Compound & Case & Theory & Remark & ω_harm (intensity-weighted mean) [cm-1] & Harmonic frequency with H replaced by D [cm-1] \\
\hline
α-cristobalite SiO2(101) with 4.9 single silanols per nm² & band of the Si-O stretch of OH bonded to Si (mixed with the bend of OH bonded to Si; motion of the slab's own bonds; 6 modes per cell) at the reacting site before the step O-H* + SiMe2(NMe2)2 → O-SiMe2(NMe2)* + HNMe2, 1.6 nm² cell & r²SCAN+rVV10 & such values missed their lab check in r2SCAN+rVV10 & 916 & 879 \\